DFT results

[BEEF-vdW] LaNbMnGe2 [#119]: density of states within about 0.2 eV of the Fermi level = 0.662 states/eV per atom, spin polarisation near the Fermi level = 26.81 %, largest spin moment on one atom = 2.765 μB